Al on Zr's site next to La on Zr's site in monoclinic ZrO2 [P21/c] (charge -2, atom: Zr with 7 O at 2.07 to 2.33 Å, 3.3 Å from the defect) was studied in PBEsol ΔSCF on r2SCAN geometries (remark: such values missed their lab check, which had only other elements), where its Zr 3d core-electron binding energy shift (ΔCEBE) relative to the pristine lattice equals -0.65 eV.